First-principles data

Crystal  Case  Theory  Remark  Result
Sb substituting for Si at the PtSi(110)/Si(111) interface  incorporated dose: 1.3x10^14 at/cm2  DFT (r2SCAN)  an idealized interface; this method failed its lab check  energy change on moving the impurity from bulk silicon to the interface -1.10 eV; energy to transfer the dopant from the PtSi interior to the interface -1.55 eV; E(impurity in PtSi) − E(impurity in Si) 0.44 eV; Schottky barrier height change for electrons relative to the clean interface -0.08 eV
LaScO3 (100) deposited on rhombohedral BaTiO3 (11-20)  -  r²SCAN+rVV10 with HSE06 band edges  -  valence band offset (LaScO3 relative to BaTiO3) -0.04 eV; conduction band offset (LaScO3 relative to BaTiO3) 2.13 eV
tetragonal ZrO2 (100) deposited on Sr2B2O5 (101)  -  r²SCAN+rVV10  -  work of separation (WoS) 1.55 J m-2; minimum distance across the interface d_min 2.22 Å; interface dipole potential step ΔV 3.32 eV
ZrO2 with a crystalline Al3Re overlayer  -  DFT (r2SCAN)  a learned potential made the glass; this method failed its lab check  effective work function (EWF) 3.790 eV